Simulation summary

* the gas-phase dissociation Rh(acac) → Rh + acac, acac: acetylacetonato: r2SCAN-D4//ωB97X-D3(BJ) (remark: not checked against measurements; a ground state's spin is unsure; an atom's spin-orbit lowering may be too small) bond dissociation energy at 0 K 3.40 eV
* slab model of the antipolar orthorhombic Pbca HfO2 (100) surface (free-standing, 3 cation layers), indexed with a = 10.0 Å, b = 5.2 Å, c = 5.0 Å, no adsorbates: r2SCAN+rVV10 (remark: not checked against measurements; it may have no barrier to the lower form; only metastable) mean bond length of O bound to 2 cations (at the face with the higher vacuum level) 1.95 Å, mean Bader charge of O bound to 2 cations (at the face with the higher vacuum level) -1.21 e, mean bond length of O bound to 3 cations (at the face with the higher vacuum level) 2.10 Å, mean Bader charge of O bound to 3 cations (at the face with the higher vacuum level) -1.31 e
* Al-doped polar orthorhombic Hf0.5Zr0.5O2 (Pca2₁) with Al on 6.25% of cation sites and charge-compensating vacancies on 1.56% of O sites, (001) film, +2% biaxial strain, one Hf15Zr15Al2O63 SQS, lowest-barrier unconstrained switching path found, 32 f.u.: HSE06 on r2SCAN+rVV10 geometries (remark: not checked against measurements; the path passes a structure below both polar states; its saddle is one of uniform reversal) switching barrier 25.3 meV per formula unit
* pair of neutral Ag and Tl atoms in vacuum, unrestricted formalism, lowest electronic state obtained: scalar-relativistic Hartree-Fock (remark: unlike r2SCAN's) net number of unpaired spins (1.8 Å apart) 2, net number of unpaired spins (2 Å apart) 2
* the reaction CH3CHO* → CH3CO* + H* on Mo(110): rev-vdW-DF2 (remark: not checked against measurements) reaction energy (each species adsorbed separately) -0.57 eV
* free-standing ZrO2 slab (parent phase: non-polar orthorhombic Pbcn, orientation: (101), cation layers: 7), indexed with a = 5.0 Å, b = 5.6 Å, c = 5.2 Å, no adsorbates: r2SCAN+rVV10 (remark: not checked against measurements; the Pbcn crystal isn't quite a minimum) surface stress along the cell's 5.62 Å edge (positive if tensile) 3.33 N/m, surface stress perpendicular to the cell's 5.62 Å edge (positive if tensile) 4.44 N/m, magnitude of the shear surface stress along the cell's 5.62 Å edge 0.90 N/m
* HfF3(OH)3²⁻ ion in water solution, octahedral, S = 0: B3LYP-D4/C-PCM with no outer waters bond length from Hf to F 2.062 Å, bond length from Hf to hydroxide 2.088 Å
* the reaction CH3C(CH)(CH3)NH2* → CH3C(C)(CH3)NH2* + H* on Ni(111): harmonic transition-state theory on rev-vdW-DF2 (remark: this method missed its lab check on barriers) log10 of the forward rate constant in s⁻¹ (200 °C) 10.0, log10 of the forward rate constant in s⁻¹ (300 °C) 10.6, log10 of the forward rate constant in s⁻¹ (400 °C) 11.0, log10 of the backward rate constant in s⁻¹ (300 °C, per site at unit coverages) 7.8